[DFT (r2SCAN)] PdFe [Pm-3m] (remark: not the ground state): heat of formation = 0.0 eV per atom
[PET-OMAD-S (machine-learned potential)] Rb3KIn4P4H4 [R3m]: heat of formation = -0.3 eV per atom
[GAM] carbon dioxide [P42/mnm], initial symmetry P42/mnm (remark: doubtful: it includes the strain energy of another functional's geometry): heat of formation = -1.3 eV per atom
[DFT (PBEsol)] InAl5AsSb5 [P3m1]: heat of formation = -0.1 eV per atom
[MS1] Ba2PdCu3Ga4 [P-4m2] (remark: doubtful: it includes the strain energy of another functional's geometry): heat of formation = -0.4 eV per atom
[DFT-LDA] Ga2Al2NSb3 [C2] (remark: doubtful: it includes the strain energy of another functional's geometry): heat of formation = -0.2 eV per atom
[DFT (r2SCAN)] C6H3I2NSe3 [P-1] (remark: doubtful: it includes the strain energy of another functional's geometry): heat of formation = 0.2 eV per atom
[DFT (r2SCAN)] LiNbRhTl [F-43m]: heat of formation = -0.2 eV per atom
[PET-OMat-S (machine-learned potential)] Sn2Ge3Se2Te3 [R-3m]: heat of formation = -0.2 eV per atom
[rVV10] C4H12P10S8 [P-1]: heat of formation = 0.0 eV per atom
[MS2] Cs4CrSe4 [I-42m] (remark: doubtful: it includes the strain energy of another functional's geometry): heat of formation = -1.1 eV per atom
[r2SCAN+rVV10] Y3Cu4Ge4 [Immm] (remark: doubtful: it includes the strain energy of another functional's geometry): heat of formation = -0.7 eV per atom
[PET-OMat-S (machine-learned potential)] Mg4Ni3In [P4/mmm]: heat of formation = -0.1 eV per atom
[PET-MAD-S 1.6 (machine-learned potential)] Zr2Au2Al3Ga [Fmmm]: heat of formation = -0.6 eV per atom
[r2SCAN+rVV10] BaCu3Si [P4/nmm]: heat of formation = -0.1 eV per atom
[DFT (PBEsol)] AgCu3 [P4/nmm]: heat of formation = 0.0 eV per atom